Calculated properties

With r2SCAN, with faces that a learned potential relaxed and DFT didn't, we obtain for SrNi$_2$AlSi [P4/nmm, #129] a formation energy of a 5 nm nanoparticle from MLIP-relaxed slabs (no DFT relaxation) of -0.431 eV per atom.

Calculations on KSr4Ti2Ta6Ru16Sn8 [I4mm] with r2SCAN+rVV10 yield a volume per atom of 20 Å³/atom.

Calculations on the (013) surface of (N2O)(SO2F2)2 [P1] with r2SCAN+rVV10 yield a surface energy γ of 0.1 J/m2.

Calculations on Ca$_3$Cd$_2$As$_2$S$_2$ [R$\bar{3}$m, #166] with r2SCAN+rVV10 yield a formation enthalpy of -1.5 eV per atom.